Relaxed structures from a DFT study of the gas-phase ligand exchange Ta(CH3)3Cl2 + AlCl3 → Ta(CH3)2Cl3 + Al(CH3)Cl2

They can include metastable forms and fragments. Learned potentials proposed many of the starting structures.

The products' complex (1 Al, 3 C, 5 Cl, 9 H and 1 Ta atoms, singlet), relaxed in ωB97X-D3(BJ):
19
pbc="F F F"
Ta -0.665 -0.703 0.456
C -2.362 0.436 1.015
H -3.129 0.479 0.229
H -2.769 -0.127 1.878
H -2.105 1.453 1.343
C 2.696 1.937 -1.483
H 2.644 2.03 -0.386
H 2.62 2.95 -1.913
H 3.69 1.541 -1.745
C -0.695 -2.199 1.967
H -0.573 -1.788 2.98
H 0.185 -2.837 1.753
H -1.592 -2.833 1.92
Cl 1.329 -1.199 -1.042
Cl 0.824 0.528 1.716
Al 1.296 0.796 -2.157
Cl -1.831 -2.078 -0.963
Cl -0.708 1.309 -1.374
Cl 1.146 0.305 -4.197

The reactants' complex (1 Al, 3 C, 5 Cl, 9 H and 1 Ta atoms, singlet), relaxed in ωB97X-D3(BJ):
19
pbc="F F F"
Ta 0.163 0.041 -0.794
C 2.084 -0.355 0.076
H 2.809 0.385 -0.302
H 2.323 -1.334 -0.388
H 2.207 -0.436 1.164
C -1.616 1.226 -0.608
H -2.318 0.645 -1.242
H -2.081 1.4 0.37
H -1.45 2.201 -1.094
C -0.485 -1.824 -1.593
H -1.563 -1.968 -1.411
H -0.302 -1.863 -2.68
H 0.054 -2.658 -1.114
Cl 0.926 0.997 -2.704
Cl -0.693 -1.023 1.369
Al -0.145 0.776 2.597
Cl 1.334 0.163 3.944
Cl -1.934 1.557 3.352
Cl 0.687 2.069 1.058
